DFT results

Q: What does HSE06 hybrid DFT give for ordered Ba<sub>2</sub>Al<sub>0.5</sub>Ga<sub>0.5</sub>Te<sub>4</sub> (space group Pm)?
A: The computed band gap is 0.00 eV.

Task: estimate the vdW-DF2 result for HfMo2O8 (space group P-3m1) (-3.6% biaxial strain in the (0001) plane, other dimensions held).
Answer: computed direct gap E<sub>g</sub>,dir 3.191 eV

Q: What does r2SCAN meta-GGA give for ordered Cd<sub>0.5</sub>Hg<sub>0.5</sub>S<sub>0.25</sub>Se<sub>0.75</sub> (space group P3m1)?
A: The lowest zone-center optical phonon frequency (negative if imaginary) is 18.42 cm-1.

Task: estimate the r2SCAN meta-GGA result for WO<sub>3</sub> (tungsten trioxide) (space group P-42<sub>1</sub>m) ((001) plane strained biaxially by +1.5%, remaining dimensions unchanged) (remark: without LO-TO splitting).
Answer: highest Γ-point phonon frequency 1025 cm-1

Q: What does PET-MAD-S 1.6 (machine-learned potential) give for PbHg<sub>3</sub>Te<sub>4</sub> (space group P-43m)?
A: The longitudinal acoustic velocity (polycrystalline average) is 2.405 km/s, the shear sound speed (polycrystalline) is 0.771 km/s and the θ<sub>D</sub>^el is 77.45 K.

Task: estimate the HSE06 hybrid DFT result for KRbLaYTe4 (space group P2/m) (-0.8% biaxial strain in the (001) plane).
Answer: computed band gap 2.06 eV

Q: What does PET-OMat-S (machine-learned potential) give for NaMoCl<sub>6</sub> (space group R-3) ([0001] axis strained uniaxially by +1%)?
A: The volume per atom is 27.6 Å^3/atom.

Task: estimate the DFT (PBEsol) result for LiAg<sub>3</sub>TiSe<sub>4</sub> (space group P-43m) (remark: without LO-TO splitting).
Answer: highest Γ-point phonon frequency 293 cm-1

Task: estimate the r2SCAN meta-GGA result for Rb5AuO2Te (space group P4/mmm) (remark: without LO-TO splitting).
Answer: highest Γ-point phonon frequency 585 cm-1

Task: estimate the TM result for SnHg<sub>3</sub>S<sub>4</sub> (space group P-43m).
Answer: volume per atom 27.6 Å^3/atom

Task: estimate the DFT (PBEsol) result for ordered CdS<sub>0.8</sub>Te<sub>0.2</sub> (space group I-4m2) (remark: without LO-TO splitting).
Answer: highest Γ-point phonon frequency 274 cm-1

Q: What does MS1 give for BeCdSn2SbAs3 (space group Cm) (remark: doubtful: it includes the strain energy of another functional's geometry)?
A: The heat of formation is -0.12 eV per atom.

Task: estimate the r2SCAN+D3(BJ) result for Ag<sub>2</sub>HgSiSe<sub>4</sub> (space group Pmn2<sub>1</sub>) (keeping the Ag<sub>2</sub>HgSiS<sub>4</sub> lattice).
Answer: computed direct gap E<sub>g</sub>,dir 0.908 eV

Task: estimate the PET-OMAD-S (machine-learned potential) result for Ag2ZnSnS2Te2 (space group Fmm2).
Answer: volume per atom 26.4 Å^3/atom

Task: estimate the r2SCAN meta-GGA result for AuAlS<sub>2</sub> (space group R-3m).
Answer: heat of formation -0.87 eV per atom

Q: What does r2SCAN-L give for IrPt<sub>2</sub>Pd (space group P4/mmm)?
A: The volume per atom is 15.3 Å^3/atom.

Q: What does HSE06+D3(BJ) give for WSCl<sub>4</sub> (tungsten thiotetrachloride) (space group P-1) (P = 2 GPa)?
A: The computed band gap is 2.59 eV.

Task: estimate the optB86b-vdW result for CmPt<sub>2</sub> (space group Fd-3m).
Answer: net magnetization 2.32 Bohr magnetons per atom

Task: estimate the PET-MAD-S 1.6 (machine-learned potential) result for MgSc<sub>3</sub>Ag<sub>2</sub> (space group P4/mmm).
Answer: c<sub>44</sub> 44.48 GPa, isotropic Poisson ratio (VRH) 0.295, longitudinal acoustic velocity (polycrystalline average) 4.580 km/s, shear sound speed (polycrystalline) 2.469 km/s and θ<sub>D</sub>^el 297.4 K

Q: What does DFT (PBEsol) give for FeIr<sub>3</sub>Rh (space group Cm) (remark: not the ground state)?
A: The volume per atom is 13.4 Å^3/atom.

Q: What does DFT (PBEsol) give for ZrIr2Li (space group P4/mmm) (on the lattice of ZrIr2Zn)?
A: The electrical resistivity at 300 K is 20.7 μΩ-cm.

Q: What does DFT (PBEsol) give for P-Ti<sub>3</sub>AlC ([110] axis strained uniaxially by +1.5%)?
A: The volume per atom is 14.3 Å^3/atom.

Task: estimate the MACE-MPA-0 (machine-learned potential) result for HfZrV10 (space group C2/m) (-0.8% biaxial strain in the (001) plane).
Answer: volume per atom 14.9 Å^3/atom

Q: What does r2SCAN meta-GGA give for Y4Ag3AuTe2 (space group Imm2, No. 44)?
A: The volume per atom is 26.6 Å^3/atom.

Task: estimate the HSE12s+SOC result for La<sub>2</sub>Ru<sub>4</sub>ZnGe<sub>3</sub> (space group P-4m2).
Answer: near-Fermi-level density of states (DOS, window half-width ≈ 0.2 eV) 0.337 states/eV per atom

Task: estimate the PET-MAD-S 1.6 (machine-learned potential) result for Hg2Ge2P3As (space group C2).
Answer: lowest zone-center optical phonon frequency (negative if imaginary) 42.08 cm-1

Q: What does DFT (PBEsol) give for ordered Zn<sub>0.5</sub>Cd<sub>0.5</sub>O (space group P4/mmm) ([001] axis strained uniaxially by +1.2%)?
A: The near-Fermi-level density of states (DOS, window half-width ≈ 0.2 eV) is 0.110 states/eV per atom, the ΔE vs. the undeformed cell is 0.653 meV atom⁻¹ and the uniaxial stress (tension positive) is 1.485 GPa.

Q: What does DFT (PBEsol) give for Mg<sub>6</sub>PdIn<sub>2</sub> (space group P-62m)?
A: The volume per atom is 20.9 Å^3/atom.

Q: What does DFT (PBEsol) give for Pd<sub>2</sub>AgGa<sub>2</sub> (space group P-3m1)?
A: The lowest zone-center optical phonon frequency (negative if imaginary) is 82.49 cm-1.

Q: What does PET-OMat-S (machine-learned potential) give for SnPb<sub>3</sub>SSe<sub>3</sub> (space group R3m)?
A: The volume per atom is 28.7 Å^3/atom.

Task: estimate the PET-OMat-S (machine-learned potential) result for Ti<sub>2</sub>PtSi<sub>2</sub> (space group Immm).
Answer: G<sub>H</sub> 80.96 GPa, aggregate Young's modulus Y (VRH) 208.4 GPa, isotropic Poisson ratio (VRH) 0.287, longitudinal acoustic velocity (polycrystalline average) 5.965 km/s, shear sound speed (polycrystalline) 3.258 km/s and θ<sub>D</sub>^el 437.6 K

Task: estimate the DFT-LDA result for ordered SnS<sub>0.4</sub>Se<sub>0.6</sub> (space group I4/mmm).
Answer: volume per atom 24.6 Å^3/atom